Calculated properties

Formula  System  Theory  Remark  Result
an adlayer of NH2 on Rh(211)  1.07 nm² cell  rev-vdW-DF2  the surface itself rearranges; lies above a mixture of thinner and denser layers in rev-vdW-DF2  mean formation energy per adsorbate (13.1 per nm², against NH3(g) and H2(g)) 0.02 eV
SiH(ads) on Cu(111)  0.9 nm² cell  RPBE//rev-vdW-DF2  -  mean formation energy per adsorbate (1.1 per nm², against SiH4(g) and H2(g)) 0.30 eV; mean formation energy per adsorbate (4.4 per nm², against SiH4(g) and H2(g)) -0.16 eV; mean formation energy per adsorbate (6.7 per nm², against SiH4(g) and H2(g)) -0.16 eV; mean formation energy per adsorbate (8.9 per nm², against SiH4(g) and H2(g)) -0.07 eV; mean formation energy per adsorbate (11.1 per nm², against SiH4(g) and H2(g)) 0.02 eV; mean formation energy per adsorbate (13.3 per nm², against SiH4(g) and H2(g)) 0.17 eV
surface-bound OH on the mixed Al/Ni-terminated (110) plane of NiAl  0.94 nm² cell  optB88-vdW//rev-vdW-DF2  not checked against measurements; the surface itself rearranges  mean formation energy per adsorbate (12.8 per nm², against H2O(g) and H2(g)) -1.07 eV; mean formation energy per adsorbate (14.9 per nm², against H2O(g) and H2(g)) -1.03 eV
adlayer of MoCp on Mo/Si-terminated tetragonal MoSi2(110)  1.25 nm² cell  optB88-vdW//rev-vdW-DF2  not checked against measurements; lies above a mixture of thinner and denser layers in rev-vdW-DF2  mean formation energy per adsorbate (1.6 per nm², against Mo(s), CH4(g) and H2(g)) 4.74 eV
adlayer of EtCp on Si-terminated CoSi2(111)  1.49 nm² cell  rev-vdW-DF2  not checked against measurements  mean formation energy per adsorbate (0.7 per nm², against CH4(g) and H2(g)) 6.27 eV; mean formation energy per adsorbate (1.3 per nm², against CH4(g) and H2(g)) 6.32 eV; mean formation energy per adsorbate (2.0 per nm², against CH4(g) and H2(g)) 6.32 eV; mean formation energy per adsorbate (2.7 per nm², against CH4(g) and H2(g)) 6.41 eV; mean formation energy per adsorbate (4.0 per nm², against CH4(g) and H2(g)) 6.71 eV; mean formation energy per adsorbate (4.7 per nm², against CH4(g) and H2(g)) 6.97 eV
Si-terminated PtSi(011) surface with adsorbed N atoms (lattice axes b < a < c)  1.58 nm² cell  rev-vdW-DF2  not checked against measurements; the surface itself rearranges; at best metastable in rev-vdW-DF2; may be far too high, as forms that rebuild the surface were set aside  mean formation energy per adsorbate (5.7 per nm², against N2(g)) 0.44 eV; mean formation energy per adsorbate (8.2 per nm², against N2(g)) 0.42 eV
CHC adlayer on the Si-terminated C49-TiSi₂(021) surface (a < c < b)  1.36 nm² cell  RPBE//rev-vdW-DF2  not checked against measurements  mean formation energy per adsorbate (0.7 per nm², against CH4(g) and H2(g)) 3.30 eV; mean formation energy per adsorbate (3.7 per nm², against CH4(g) and H2(g)) 3.38 eV
an adlayer of CH3C on Si-terminated TiSi(210) (axes b < c < a)  0.97 nm² cell  r2SCAN+rVV10//rev-vdW-DF2  not checked against measurements; the surface itself rearranges  mean formation energy per adsorbate (10.3 per nm², against CH4(g) and H2(g)) 2.65 eV
CH(ads) on θ-phase CuAl₂(001), Al termination  1.46 nm² cell  rev-vdW-DF2  not checked against measurements; the surface itself rearranges  mean formation energy per adsorbate (2.7 per nm², against CH4(g) and H2(g)) 0.64 eV; mean formation energy per adsorbate (5.5 per nm², against CH4(g) and H2(g)) 0.61 eV; mean formation energy per adsorbate (6.2 per nm², against CH4(g) and H2(g)) 0.73 eV; mean formation energy per adsorbate (6.8 per nm², against CH4(g) and H2(g)) 0.80 eV; mean formation energy per adsorbate (8.2 per nm², against CH4(g) and H2(g)) 0.93 eV; mean formation energy per adsorbate (8.9 per nm², against CH4(g) and H2(g)) 1.00 eV
CHC adlayer on the Si-terminated NiSi₂(111) surface  1.15 nm² cell  rev-vdW-DF2  not checked against measurements; the surface itself rearranges; at best metastable in rev-vdW-DF2; lies above a mixture of thinner and denser layers in rev-vdW-DF2  mean formation energy per adsorbate (11.3 per nm², against CH4(g) and H2(g)) 3.90 eV
an adlayer of atomic O on N-terminated ε-TaN(10-11)  1.12 nm² cell  rev-vdW-DF2  not checked against measurements; the surface itself rearranges  mean formation energy per adsorbate (7.1 per nm², against O2(g)) -4.01 eV; mean formation energy per adsorbate (10.7 per nm², against O2(g)) -3.59 eV
adlayer of iPr-amd on Ni/Si-terminated NiSi(111)  1.54 nm² cell, iPr-amd: N,N'-diisopropylacetamidinate  rev-vdW-DF2  not checked against measurements  mean formation energy per adsorbate (0.6 per nm², against CH4(g), NH3(g) and H2(g)) 4.61 eV; mean formation energy per adsorbate (1.3 per nm², against CH4(g), NH3(g) and H2(g)) 4.75 eV; mean formation energy per adsorbate (1.9 per nm², against CH4(g), NH3(g) and H2(g)) 5.17 eV; mean formation energy per adsorbate (2.6 per nm², against CH4(g), NH3(g) and H2(g)) 5.88 eV
an adlayer of BH on Mo(111)  1.2 nm² cell  r2SCAN+rVV10//rev-vdW-DF2  lies above a mixture of thinner and denser layers in rev-vdW-DF2  mean formation energy per adsorbate (2.5 per nm², against BH3(g) and H2(g)) -2.29 eV
acetylacetonate adsorbed on Ru(101̄5)  1.69 nm² cell, acac: acetylacetonate  optB88-vdW//rev-vdW-DF2  not checked against measurements  mean formation energy per adsorbate (0.6 per nm², against CH4(g), H2O(g) and H2(g)) 2.74 eV; mean formation energy per adsorbate (1.2 per nm², against CH4(g), H2O(g) and H2(g)) 2.98 eV; mean formation energy per adsorbate (1.8 per nm², against CH4(g), H2O(g) and H2(g)) 3.03 eV; mean formation energy per adsorbate (2.4 per nm², against CH4(g), H2O(g) and H2(g)) 3.10 eV; mean formation energy per adsorbate (3.0 per nm², against CH4(g), H2O(g) and H2(g)) 3.47 eV; mean formation energy per adsorbate (4.1 per nm², against CH4(g), H2O(g) and H2(g)) 3.90 eV
NH adlayer on the Al-terminated Al₃Ta(110) surface  1.4 nm² cell  RPBE//rev-vdW-DF2  not checked against measurements; the surface itself rearranges; lies above a mixture of thinner and denser layers in rev-vdW-DF2  mean formation energy per adsorbate (8.6 per nm², against NH3(g) and H2(g)) -0.17 eV
adsorbed SiCl on the Ru/Si-terminated (110) surface of CsCl-type RuSi  0.97 nm² cell  optB88-vdW//rev-vdW-DF2  not checked against measurements  mean formation energy per adsorbate (9.3 per nm², against SiH4(g), HCl(g) and H2(g)) -1.15 eV; mean formation energy per adsorbate (10.3 per nm², against SiH4(g), HCl(g) and H2(g)) -0.98 eV